Crystal  Case  Theory  Remark  Result
substitutional N at the O site in a-InGaZnO with In:Ga:Zn = 2:3:1  O site with bond lengths of 1.86, 2.06 Å (O–Ga) and 2.20, 2.23 Å (O–In) before defect formation, ε<sub>F</sub> at the CBM, μ = ½E(N<sub>2</sub>) and ½E(O<sub>2</sub>)  HISS  a learned potential made the glass; not checked against measurements, and a related check on crystals missed; a single hole may be bound too weakly; one site in one model  formation energy (charge 0) 5.01 eV
adsorbed CHOH on Pt(111)  -  RPBE//rev-vdW-DF2  the same calculation in rev-vdW-DF2 missed its lab check  formation energy (against CH4(g), H2O(g) and H2(g)) 1.70 eV
Cp adsorbed on Al/Ni-terminated NiAl(110) precovered with 6.4 Al(CH3) per nm²  simulation cell of 0.94 nm² in the surface plane  r2SCAN+rVV10//rev-vdW-DF2  the same calculation in rev-vdW-DF2 missed its lab check on clean surfaces  formation energy (against CH4(g) and H2(g)) 7.81 eV
Ru(C2H5)Cl3 adsorbed on Al-terminated RuAl(100)  -  r2SCAN+rVV10//rev-vdW-DF2  the same calculation in rev-vdW-DF2 missed its lab check  formation energy (against Ru(s), CH4(g), HCl(g) and H2(g)) -3.03 eV
Ru(0001) slab with adsorbed cyclo[C(C(CH<sub>2</sub>)<sub>2</sub>)CH(O)CHC(C)CHCH]  -  rev-vdW-DF2  this method missed its lab check  formation energy (against CH4(g), H2O(g) and H2(g)) 8.44 eV
Mo(N(CH3)2) adsorbed on Mo(111)  -  optB88-vdW//rev-vdW-DF2  the same calculation in rev-vdW-DF2 missed its lab check  formation energy (against Mo(s), CH4(g), NH3(g) and H2(g)) 0.43 eV
a Si vacancy near the interface of SiO2 on 4H-SiC(11-20)  2.2 Å into the 4H-SiC from interface 2, at a site bonded to 4 C, Fermi level at the VBM of 4H-SiC, against Si  r²SCAN  one site in one model; the defect moves or rebonds away from this site; includes a wider rearrangement of the stack; not checked against measurements  formation energy (charge +2) 1.53 eV; formation energy (charge +1) 2.35 eV; formation energy (charge 0) 4.40 eV; formation energy (charge -1) 6.05 eV; formation energy (charge -2) 8.88 eV
BHN(C(CH<sub>3</sub>)(NCH(CH<sub>3</sub>)<sub>2</sub>))(CH(CH<sub>3</sub>)<sub>2</sub>)/Cu(111)  -  r2SCAN+rVV10//rev-vdW-DF2  the same calculation in rev-vdW-DF2 missed its lab check  formation energy (against BH3(g), NH3(g), CH4(g) and H2(g)) 5.20 eV